Simulation summary

r2SCAN meta-GGA run on K2TeOF4 (#63), pressurized to 4.5 GPa (remark: doubtful) finished: direction-averaged hole mass mh (harmonic mean) = 5.899 m_0
rev-vdW-DF2 run on Mo2SeTe3 (#156), +0.8% strain applied along the [0001] axis finished: average Poisson strain = -0.053 %
vdW-DF run on Pt2Mo-type VNi2 (Immm) finished: calculated band gap Eg = 0.00 eV
PET-MAD-S 1.6 (machine-learned potential) run on YAlN2 (#166) finished: elastic modulus C44 = 115.6 GPa, isotropic Poisson ratio (VRH) = 0.261, polycrystalline longitudinal elastic wave velocity vl = 7.911 km s⁻¹, isotropic aggregate VS = 4.499 km s⁻¹, Debye temperature from elastic constants = 661.9 K
DFT (PBEsol) run on Li2TaPO6 (R3) finished: calculated band gap Eg = 3.70 eV
PET-MAD-S 1.6 (machine-learned potential) run on SrYIr4C4 (#22), pressurized to 2 GPa finished: V/N = 14.2 Å³/atom
DFT-LDA run on BiIn3O6 (#146), -1% (0001) biaxial strain finished: CBM effective mass = 0.76 m_0
PW91 run on 2H-SiGe, -3% strain applied along the [11-20] axis finished: strain energy per atom = 9.552 meV/atom, uniaxial stress (tension positive) = -4.698 GPa